First-principles data

HSE run on Hf2ZrLiN in P4/mmm finished: heat of formation = -0.55 eV atom⁻¹
WC run on Ba3SrHf2Se4S4 in P1 finished: mean atomic volume = 30.9 A^3/atom